First-principles data

Calculations on the point defect I_{Se} (next to 1 Pt and 2 Sn) in Sn₃PtS₆Se₂ (P1, triclinic) (on 1 of 4 sublattice sites) with PBE+D3(BJ) yield a calculated largest energy gap near the Fermi level of 0.902 eV and a calculated E_LUMO − E_HOMO of 0.000 eV.

With PET-OMat-S (machine-learned potential), we obtain for VW₂N₃ (Amm2, orthorhombic) a Voigt–Reuss–Hill shear modulus of 175.7 GPa, a VRH Young's modulus of 453.4 GPa, a ν_VRH of 0.291, an isotropic aggregate VP of 6.775 km s⁻¹, a transverse wave speed cT in a polycrystalline solid of 3.680 km s⁻¹ and a Debye temperature from elastic wave velocities of 570.7 K.

Calculations on the point defect As_{Se} in Cd₃BeS₃Se (R3m, rhombohedral) (on 1 of 4 sublattice sites) with r2SCAN yield a total magnetic moment per cell of 0.997 Bohr magnetons and a maximum spin magnetic moment on a single atom of 0.252 Bohr magnetons.

Calculations on the (100) surface of BaCu2S2 (I4/mmm) (3.9 Å film) with PBE yield a CBM depth below vacuum of 1.89 eV.